Q: What does r2SCAN+D3(BJ) give for Hg substituting for Ga (site 2 of 4) in Ga4Se3S (P3m1) (1 in 16) (remark: doubtful: the moment doesn't fit the electron count, so bands are partly filled on this k-mesh)?
A: The calculated largest spacing between adjacent energy levels near the Fermi level is 1.088 eV and the calculated energy of the lowest unoccupied state relative to the highest occupied state is 0.000 eV.